Simulation summary

Within DFT (r2SCAN), the (11-20) facet of IrCuS$_{2}$ (R-3m) (7.1 Å film) is found to have a surface energy of 1.0 J m⁻².
Cd3ZnTe2Se2 (C2) was studied in vdW-DF-cx, where its transverse wave speed c$_{T}$ in a polycrystalline solid equals 1.553 km/s and its θ$_{D}$ from elastic constants equals 167.4 K.
Within DFT (r2SCAN), the neutral In$_{\mathrm{i}}$ defect in ordered In$_{0.2}$Al$_{0.8}$As$_{0.8}$Sb$_{0.2}$ (R3m) (40-atom cell, from the pure elements) is found to have an energy of formation of 3.5 eV.
Pd$_{15}$CaTa$_{16}$ (I4mm) was studied in DFT (r2SCAN), where its near-Fermi-level density of states (DOS, window half-width ≈ 0.4 eV) equals 0.691 states/eV per atom.